Calculated properties

Calculations on Nb2Se9 (P-1) with HSE06 yield a theoretical band gap of 1.5 eV.